{"formula": "a-In-Ga-O (cation ratio In:Ga = 1:2)", "case": "H atom (neighbours Ga at 1.94 Å (which has 4 O), Ga at 2.15 Å (4 O); nearest O at 2.29 and 2.37 Å; H at 0.910 Å) at an O vacancy holding two H (charge +1; as H2; the missing O was bonded to 4 Ga; nearest metals Ga at 1.9 Å, Ga at 2.2 Å, Ga at 2.3 Å, Ga at 2.3 Å and Ga at 3.3 Å)", "xc": "LAK on r²SCAN geometries", "remark": "a learned potential made the glass; this form is never the stable one in HSE06", "spin-up minus spin-down s-electron count in the atomic PAW sphere [electrons]": 0.079}
{"formula": "free pair of neutral sulfur and thallium atoms", "case": "zero of energy at infinitely separated atoms, lowest electronic state obtained", "xc": "scalar-relativistic PBE0", "remark": "not checked against measurements", "interaction energy ΔE_int at 0.3 Å [eV]": 7617.2, "interaction energy ΔE_int at 0.35 Å [eV]": 5141.2, "interaction energy ΔE_int at 0.4 Å [eV]": 3580.7, "interaction energy ΔE_int at 0.45 Å [eV]": 2548.3, "interaction energy ΔE_int at 0.5 Å [eV]": 1855.3, "interaction energy ΔE_int at 0.6 Å [eV]": 1050.3}
{"formula": "InGaZnO4 in the amorphous phase", "case": "O atom (bonded to 2 In, 1 Ga and 1 Zn; 3.65 Å from the defect) at an O vacancy holding one H (charge -1; as H on metal; the missing O was bonded to 1 In and 2 Ga; nearest metals Ga at 1.5 Å, Zn at 1.6 Å, Zn at 2.3 Å, Ga at 2.5 Å and Ga at 3.0 Å)", "xc": "r2SCAN meta-GGA", "remark": "such values missed their lab check; a learned potential made the glass; metals trap two of the electrons, and in HSE06 such forms are almost never as stable as charge +1", "¹⁷O quadrupole coupling constant (C_Q) [MHz]": -1.19, "η_Q": 0.51}
{"formula": "alpha-Al2O3", "sg": "R-3c", "case": "vacancy of O, charge +1, spin 1/2, about C2 symmetry, nucleus: Al with 5 O at 1.79 to 1.96 Å, 2.94 Å from the atom with the most spin, mean of 2 alike", "xc": "HSE06 hybrid DFT", "remark": "the isotropic part lacks core polarization", "principal ²⁷Al hyperfine coupling of smallest magnitude [MHz]": 24.2, "aluminum-27 A-tensor principal value ranked second by magnitude [MHz]": 24.3, "largest-magnitude principal component of A(²⁷Al) [MHz]": 41.7}
{"formula": "Al", "sg": "Fm-3m", "case": "V on Al's site", "xc": "RPBE + defect scattering theory", "remark": "it's magnetic in only some functionals", "specific residual resistivity (dilute limit) [μΩ cm per at.%]": 6.96}
{"formula": "nitrided SiO2 on (001) silicon", "case": "Si dangling bond (backed by three O) (charge 0; spin moment 1 μB; 5.9 Å into the amorphous SiO2 from the interface; nearest its centre are Si at 0.0 Å, O at 1.6 Å and O at 1.6 Å) in a stack", "xc": "PBEsol on HSE06 geometries", "remark": "atoms' shifts narrowly missed their lab check; one small model of the interface", "defect-induced O 1s core-level binding energy shift (initial-state approximation, mean of 2 atoms at 3.5 Å from the defect centre) [eV]": -0.01, "defect-induced O 1s core-level binding energy shift (initial-state approximation, mean of 3 atoms at 3.6 Å from the defect centre) [eV]": -0.01, "initial-state shift in the 1s binding energy of one oxygen atom caused by the defect centered 3.7 Å away [eV]": 0.00, "initial-state shift in the 1s binding energy of one oxygen atom caused by the defect centered 3.8 Å away [eV]": -0.02, "defect-induced O 1s core-level binding energy shift (initial-state approximation, mean of 2 atoms at 3.9 Å from the defect centre) [eV]": 0.01}
{"formula": "zinc-blende indium(III) phosphide", "sg": "F-43m", "case": "substitutional Si impurity at the P site (Si_P), q = -1, n_def = 1 × 10²⁰ cm⁻³, no scattering by free carriers", "xc": "PBEsol (partly with r²SCAN force constants) + T-matrix and Boltzmann transport", "remark": "the same calculation in r2SCAN missed its lab check on dopants that give free carriers; the defect's scattering is probably a little low; the change in the bonds probably reaches beyond the atoms calculated", "average rate of phonon scattering by defects at 0.5 THz [ns⁻¹]": 0.0077, "average rate of phonon scattering by defects at 1 THz [ns⁻¹]": 0.22, "average rate of phonon scattering by defects at 1.5 THz [ns⁻¹]": 7.7, "average rate of phonon scattering by defects at 2 THz [ns⁻¹]": 23, "average rate of phonon scattering by defects at 3 THz [ns⁻¹]": 1.1}
{"formula": "a-HfO2 (6.7 OH/nm²)", "case": "reaction O-H* + Hf(NO3)4 → O-Hf(NO3)3* + HNO3, surface cell area 1.19 nm², p = 10 Pa", "xc": "transition-state theory on rev-vdW-DF2//r²SCAN+rVV10", "remark": "this method missed its lab check on sticking probabilities; a lower, reacted state exists; one patch of a glass that a learned potential made", "Arrhenius parameter E_a for the rate constant from the adsorbed state at 250 °C [eV]": 0.92, "log k (base 10, k in s⁻¹) for the surface reaction from the adsorbed state at 250 °C": 4.2, "lg(k_rev/s⁻¹), T = 250 °C": 10.0, "log10 of the reaction probability at 250 °C": 0.0}
{"formula": "alpha-gallium(III) nitride", "case": "pair made of a substitutional B impurity at the Ga site and the Ga vacancy (B_Ga–V_Ga), charge -1, spin 1, about C1 symmetry, nucleus: Ga with 4 N at 1.92 to 1.96 Å, 5.26 Å from the atom with the most spin", "xc": "r²SCAN on HSE06 geometries", "remark": "the isotropic part lacks core polarization; in a test radical the isotropic part was over 25% off the all-electron value", "Fermi contact term for ⁶⁹Ga [MHz]": -49.2, "⁶⁹Ga anisotropic hyperfine parameter b (A∥ = a + 2b) [MHz]": 0.53}
{"formula": "(101)-oriented α-cristobalite SiO2 with a single-silanol surface concentration of 4.9 × 10¹⁴ cm⁻²", "case": "C atom (in C7H9Ru; bonded to H, 2 C and Ru; one of 4 alike) of the adsorbed product of the step O-H* + Ru(EtCp)(dmpd) → O-Ru(EtCp)* + Hdmpd (dmpd = 2,4-dimethylpentadienyl), adsorbate coverage of 0.61 per nm²", "xc": "PBEsol ΔSCF on r²SCAN+rVV10 geometries", "remark": "not checked against measurements; the product may have lower forms", "core-level C 1s binding-energy shift (relative to C bonded to H, 2 C and Ru in gaseous Ru(EtCp)(dmpd), 1.42, 1.43 and 2.20 Å from its heavy neighbours) [eV]": 0.48}
{"formula": "clean Ru(0001)", "case": "reaction [C3H8N]* + Hf(NMe2)4 → NMe2* + [C3H8N]Hf(NMe2)3* (Hf(NMe2)4 = tetrakis(dimethylamido)hafnium) at a full inhibitor layer of trimethylamine (bound by NMe3 → C3H8N* + ½ H2; 3.2 per nm²), less one molecule per cell,, surface cell area 1.57 nm²", "xc": "optB88-vdW//r²SCAN+rVV10", "remark": "not checked against measurements; from a constrained structure, not a true saddle", "E_TS − E(separated reactants) [eV]": -0.05, "E_TS − E_IS, with the adsorbed state as initial state (IS) [eV]": 1.13}
{"formula": "aqueous ligand substitution [Zr(OH)4(H2O)2] + C2H4O3 → [Zr(C2H2O3)(OH)2(H2O)3] + H2O", "case": "ligand, in any protonation state: glycolate", "xc": "ωB97M-V/C-PCM//B3LYP-D4 with no outer waters", "remark": "not checked against measurements, and ωB97M-V/SMD's mean absolute error on binding constants is 8.1 log units", "log10 equilibrium constant (25 °C)": 4.8}